Simulation summary

r²SCAN+rVV10 predicts that C₁₇H₂₂N₂O₂ (P1) has an elastic constant C45 of 4.2 GPa, an elastic constant C46 of -0.9 GPa and an elastic constant C56 of -3.5 GPa.